Simulation summary

Compound & Symmetry & System & Method & Remark & Result \\
\hline
amorphous ZrO2 film on amorphous Al2O3 & - & Al atom (bonded to 4 O at 1.82 to 2.05 Å; 1.8 Å from the defect's centre; 0.1 Å into the amorphous Al2O3 from the interface) at an O vacancy (charge 0; 0.6 Å into the amorphous ZrO2 from the interface) in a stack & PBEsol ΔSCF on HSE06 geometries & atoms' shifts narrowly missed their lab check; one small model of the interface; the frozen core made Al's shifts 12% off in test molecules & ΔBE (Al 2p, same atom, with defect minus without) -0.66 eV; initial-state contribution to the Al 2p core-level shift relative to the same atom without the defect 0.00 eV; screening part of the defect-induced Al 2p core-level shift (same atom, with vs. without the defect) -0.66 eV \\
PtAl2 & Fm-3m, no. 225 & (331) facet, outer planes as cut: Pt/Al/Al/Pt at depths of 0.0/0.3/1.0/1.4 Å & rev-vdW-DF2 & not checked against measurements & work function 4.6 eV \\